Simulation summary

r2SCAN run on ZnBeGe₂N₄ [Pmn2₁, #31] finished: shear modulus G = 128.2 GPa, Young's modulus = 316 GPa
r2SCAN run on RbSi₂O₄(OH) [C2/m, #12] finished: shear modulus G = 15 GPa, Young's modulus = 39 GPa
r2SCAN run on Y₂Pt₂In [P4/mbm, #127] finished: shear modulus G = 37 GPa, Young's modulus = 100 GPa